sylvanite AgAuTe4 by PBE+D3 (remark: the same as without the splitting, since it is a metal in PBE+D3) → highest vibrational frequency at Γ including longitudinal-transverse optical splitting 167 cm^-1
beta-K2O4S by DFT (r2SCAN) → highest vibrational frequency at Γ including longitudinal-transverse optical splitting 1189 cm^-1
AlCV2 MAX phase in P63/mmc by r2SCAN-L (remark: the same as without the splitting, since it is a metal in r²SCAN-L) → highest vibrational frequency at Γ including longitudinal-transverse optical splitting 688 cm^-1
tetragonal O4SrW by revPBE+D3 → highest vibrational frequency at Γ including longitudinal-transverse optical splitting 905 cm^-1